DFT results

When indium tellurate (In2TeO6) (P4_2/mnm) is calculated with r²SCAN, the conduction-band density-of-states effective mass is 0.23 m_0, the conduction-band effective DOS at 300 K is 2.8e+18 per cm³, the energy distance from the lowest conduction band to the next is 2.40 eV, the effective mass of holes is 2.1 m_0, the DOS effective mass m*_DOS (holes) is 1.9 m_0 and the effective DOS Nv (T = 300 K) is 6.7e+19 per cm³.
We ran r²SCAN on NbFeAs (F-43m) and found that its conduction-band density-of-states effective mass is 0.70 m_0, its conduction-band effective DOS at 300 K is 1.5e+19 per cm³, its energy distance from the lowest conduction band to the next is 0.62 eV, its effective mass of holes is 0.94 m_0, its DOS effective mass m*_DOS (holes) is 3.8 m_0 and its effective DOS Nv (T = 300 K) is 1.9e+20 per cm³.
We ran r²SCAN+U on Sr3Co2O4Cl2 (I4/mmm) and found that its conduction-band density-of-states effective mass is 2.2 m_0, its conduction-band effective DOS at 300 K is 8.4e+19 per cm³, its gap to the next-higher conduction band in the same spin channel is 0.73 eV, its effective mass of holes is 0.99 m_0, its DOS effective mass m*_DOS (holes) is 3.0 m_0 and its effective DOS Nv (T = 300 K) is 1.3e+20 per cm³.
When KNiAsO4 (R-3) is calculated with r²SCAN+U, the conduction-band density-of-states effective mass is 0.46 m_0, the conduction-band effective DOS at 300 K is 7.9e+18 per cm³, the gap to the next-higher conduction band in the same spin channel is 0.50 eV, the effective mass of holes is 12 m_0, the DOS effective mass m*_DOS (holes) is 12 m_0 and the effective DOS Nv (T = 300 K) is 1.1e+21 per cm³.